DFT results

LiNiCoO4 (Imma) by r2SCAN+U => total magnetic moment per atom 0.00 Bohr magnetons per atom